First-principles data

HSE06 predicts that Co on Hf's site in HfSiO4 (I41/amd) (charge -2, spin 3/2, about Cs symmetry) has a combined contribution of all cobalt atoms to the net spin magnetisation of 2.81 electrons, a combined contribution of all hafnium atoms to the net spin magnetisation of 0.00 electrons, a combined contribution of all oxygen atoms to the net spin magnetisation of 0.18 electrons and a combined contribution of all silicon atoms to the net spin magnetisation of 0.01 electrons.